First-principles data

## tetragonal Ru8 W1 in I4/mmm, tetragonal
vdW-DF3-opt1 results
electronic density of states near the Fermi level (within about 0.2 eV): 1.113 states/eV per atom

## Co2NiGa3 in P4/mmm, -1.5% biaxial strain in the (001) plane, other dimensions held
r²SCAN results
electronic density of states near the Fermi level (within about 0.2 eV): 0.417 states/eV per atom
strain energy: 7.191 meV atom⁻¹
average in-plane stress (σ_xx + σ_yy)/2 (tensile > 0): -6.561 GPa

## trigonal Co2 Si6 Ti1 in P-3m1, trigonal, -3% biaxial strain in the (11-20) plane
revTPSS results
electronic density of states near the Fermi level (within about 0.2 eV): 0.355 states/eV per atom

## tetragonal Ag2 Mg2 Sr1 in I4/mmm, tetragonal, on the lattice of SrMg2Zn2
HSE results
electronic density of states near the Fermi level (within about 0.2 eV): 0.498 states/eV per atom